{"formula": "monoclinic Sr-Cd-Sn compound SrCd2Sn2", "sg": "P21/m", "case": "on the lattice of SrZn2Sn2", "xc": "PET-OMat-S (machine-learned potential)", "bulk elastic modulus [GPa]": 79}
{"formula": "tetragonal V-Ru-Co-In compound VRuCoIn", "sg": "P4mm", "xc": "r²SCAN", "bulk elastic modulus [GPa]": 179}
{"formula": "monoclinic Cd3PCl3", "sg": "Pm", "xc": "PET-OMat-S (machine-learned potential)", "bulk elastic modulus [GPa]": 18}
{"formula": "UPtSb", "sg": "P63/mmc", "xc": "MACE-MPA-0 (machine-learned potential)", "bulk elastic modulus [GPa]": 114}
{"formula": "orthorhombic barium calcium oxide BaCa3O4", "sg": "Cmmm", "xc": "HSE06", "bulk elastic modulus [GPa]": 99}
{"formula": "MnCoCd2", "sg": "P4/mmm", "xc": "PET-OMat-S (machine-learned potential)", "bulk elastic modulus [GPa]": 91}
{"formula": "monoclinic Co-Cu-Al-In compound Co2Cu4Al5In3", "sg": "C2", "xc": "PET-OMat-S (machine-learned potential)", "bulk elastic modulus [GPa]": 104}
{"formula": "hexagonal calcium zinc germanide CaZnGe", "sg": "P63/mmc", "xc": "HSE06", "bulk elastic modulus [GPa]": 53}
{"formula": "BeHgPbSe4", "sg": "I-4", "xc": "PBEsol", "bulk elastic modulus [GPa]": 35}
{"formula": "monoclinic potassium silver gold sulfide K2AgAuS2", "sg": "C2/m", "xc": "r²SCAN", "bulk elastic modulus [GPa]": 20}
{"formula": "orthorhombic Sc-Ni compound Sc2Ni3", "sg": "Cmce", "xc": "r²SCAN", "bulk elastic modulus [GPa]": 129}
{"formula": "rhombohedral Mg2LaSbO6", "sg": "R3", "xc": "PBEsol", "bulk elastic modulus [GPa]": 121}
{"formula": "monoclinic beryllium cadmium mercury telluride BeCdHgTe3", "sg": "Cm", "xc": "r²SCAN", "bulk elastic modulus [GPa]": 45}
{"formula": "rhombohedral Ta-Cu compound TaCu", "sg": "R-3m", "xc": "PET-MAD-S 1.6 (machine-learned potential)", "bulk elastic modulus [GPa]": 141}
{"formula": "tetragonal Ca4Cu8PbGeAs6", "sg": "I-42m", "xc": "PET-OMAD-S (machine-learned potential)", "bulk elastic modulus [GPa]": 79}
{"formula": "trigonal sodium lithium copper fluoride NaLiCuF6", "sg": "P-31c", "xc": "SevenNet-0 (machine-learned potential)", "bulk elastic modulus [GPa]": 31}
{"formula": "rhombohedral barium lead iodide BaPbI", "sg": "R-3m", "xc": "SevenNet-0+D3(BJ) (machine-learned potential)", "bulk elastic modulus [GPa]": 16}
{"formula": "monoclinic chromium tantalum vanadium boride CrTa4VB6", "sg": "P2/m", "xc": "MACE-MPA-0 (machine-learned potential)", "bulk elastic modulus [GPa]": 294}
{"formula": "tetragonal Pt-Cu compound Pt5Cu3", "sg": "P4/mmm", "xc": "PBEsol", "bulk elastic modulus [GPa]": 241}
{"formula": "trigonal gold silver fluoride AuAgF6", "sg": "P312", "xc": "SevenNet-0 (machine-learned potential)", "bulk elastic modulus [GPa]": 28}
{"formula": "orthorhombic cesium magnesium cadmium arsenide CsMg3CdAs3", "sg": "Pmm2", "xc": "PBEsol", "bulk elastic modulus [GPa]": 29}
{"formula": "tetragonal Zr-Ga-Sn compound ZrGaSn2", "sg": "I4/mmm", "xc": "PET-OMAD-S (machine-learned potential)", "bulk elastic modulus [GPa]": 87}
{"formula": "rhombohedral Ga3AlAsSb3", "sg": "R3m", "xc": "SevenNet-l3i5 (machine-learned potential)", "bulk elastic modulus [GPa]": 38}
{"formula": "cubic Y-Au-Ir compound Y2AuIr", "sg": "Fm-3m", "xc": "PET-MAD-S 1.6 (machine-learned potential)", "bulk elastic modulus [GPa]": 94}